DFT results

With HSE06, we obtain for a Na-on-Ta substitution in theta-TaN (1-in-18 replacement) a ΔE_sub of 4.71 eV.

With LDA, we obtain for an Y-on-Mg substitution in MgGeP2 (space group #122) (1-in-8 replacement) (remark: doubtful: it includes the strain energy of another functional's geometry) a ΔE_sub of 0.24 eV.

Calculations on a neutral vacancy on the Mg sublattice (site 2 of 4) in Mg8YZn4 (space group #12) (simulation box of 52 atoms) with LDA yield a DOS within ~0.4 eV of EF of 0.367 states/eV per atom.

With r2SCAN+D3(BJ), we obtain for a neutral vacancy on the K sublattice in K2RuO2F4 (space group #12) (simulation box of 36 atoms) a net spin magnetic moment per cell of 1 Bohr magnetons and a maximum spin magnetic moment on a single atom of 0.184 Bohr magnetons.

With HISS, we obtain for Ta2PdAl3(10-10) (space group #194) (8.9 Å thick) a workfunction of 4.27 eV.

With r2SCAN, we obtain for Au substituting for Pt in L12 PtNi3 (space group Pm-3m) (1 in 8) a unit-cell edge length a of 3.631 Å, an average distance from the dopant site to its 12 nearest neighbors of 2.592 Å and a relative change in volume per atom of 0.596 %.

With HSE06, we obtain for a neutral vacancy on the Cs sublattice in CsBC4N4 (space group #88) (simulation box of 40 atoms) a computed maximum bandgap in the neighbourhood of the Fermi energy of 7.298 eV, a net spin magnetic moment per cell of 1 Bohr magnetons and a maximum spin magnetic moment on a single atom of 0.034 Bohr magnetons.

With LDA, we obtain for Tl2HfSe3(010) (space group #11) (7.9 Å thick) a computed energy band gap of 1.86 eV.